crystal	symmetry	case	theory	remark	result	lab value
MnRhCoGe	#216	-	GGA-PBEsol	-	energy of formation -0.31 eV/atom	-
Pb4ZnSeTe4	I4/mmm	-	GFN1-xTB (tight binding)	-	bulk modulus 82 GPa	-
Sn3SeTe2	#15	-	SOGGA	-	volume 28.9 Å³/atom	-
NiPtTe10	#12	+2% biaxial strain in the (001) plane	GGA-PBEsol	-	volume 28.2 Å³/atom	-
wurtzite BeO	P63mc	-	HSE	-	theoretical band gap 9.62 eV	band gap 10.59 eV (wurtzite)
Ag9Zn	Pmmm	-	GGA-PBEsol	-	volume 16.4 Å³/atom	-
Ta5Cr4	I4/mmm	-	GGA-PBEsol	-	volume 14.8 Å³/atom	-
U3O8	P-62m	-	LDA+U	-	net moment 0.18 μB/atom	-
PtTiNb2S8	#156	at 3 GPa	HSE06+D3(BJ)	-	theoretical band gap 0.00 eV	-
CClAs	#107	at 1.5 GPa	MS0	doubtful	hole mass (harmonic mean over directions) 1.104 m_e	-
PbAl2ZrO6	#38	-	r²SCAN	-	hole mass (harmonic mean over directions) 1.275 m_e; median energy of the optical transitions 8.040 eV	-
Mg3Be2Se3Te2	R3m	at 4 GPa	MS-PBEl	-	density of states within about 0.2 eV of the Fermi level 0.057 states/eV per atom	-
Pb2SnSTeSe	#63	-	HSEsol	-	theoretical smallest direct gap 0.455 eV	-
CdGa4P4Se	#160	-	GGA-PBEsol	-	volume 21.4 Å³/atom	-
Ir3Ge	#225	-	GGA-PBEsol	-	lowest optical phonon at the zone centre (negative if imaginary) -75.17 cm⁻¹	-
Mn4NiAl5	P4/mmm	-1% biaxial strain in the (100) plane	GGA-PBEsol	-	volume 12.3 Å³/atom	-
SnV2S6	#12	spins alternating (010) planes	OFR2	-	net moment 0.00 μB/atom	-
Ni7Pd2	P-31m	-	r²SCAN	-	volume 11.7 Å³/atom	-
Co2Al3	I4/mmm	-	GGA-PBEsol	-	orbital moment of the most magnetic element 0.024 μB; Poisson's ratio (Hill average) 0.269; longitudinal speed of sound in a polycrystal 7.129 km/s; transverse speed of sound in a polycrystal 4.010 km/s; elastic Debye temperature 578.5 K	-
ZrHfSnS6	P3m1	-	r2SCAN+rVV10	-	mean electron mass 0.59 m_e	-
Zr4AsSe5	#12	-1.2% biaxial strain in the (001) plane	GGA-PBEsol	-	volume 22.4 Å³/atom	-
CaSnSeO6	#149	-	RPA@r2SCAN	-	energy of formation -1.74 eV/atom	-
ordered KFeAl0.5Ga0.5H6	#5	-	optB86b-vdW	-	theoretical band gap 1.23 eV	-
NbCu3Al	#63	-	r²SCAN	-	bulk modulus 164 GPa	-